Calculated properties

1. GaAlNP in P3m1, no. 156, (11-20) surface plane, t<sub>film</sub> = 8.6 Å: SevenNet-l3i5 (machine-learned potential) surface energy γ 0.19 J/m2
2. Ti<sub>3</sub>SeS<sub>2</sub> in Cm, no. 8, (010) surface plane, t<sub>film</sub> = 4.9 Å: RPBE (remark: doubtful: it includes the strain energy of another functional's geometry) surface energy γ 1.14 J/m2
3. hcp Co in P63/mmc, (0001) surface, 11.9 Å film: DFT-PBEsol surface energy γ 2.52 J/m2; vs expt.: Co (β (HCP), P63/mmc): mean surface energy 2.1 J/m²
4. Ag<sub>2</sub>O<sub>3</sub> in Fdd2, no. 43, (010) surface plane, t<sub>film</sub> = 12.9 Å: DFT-r2SCAN surface energy γ 1.25 J/m2